r2SCAN+D4 predicts that tetradymite-type Hf2PTe2 (R-3m) has a shear modulus of 27 GPa and a Young's modulus of 66 GPa.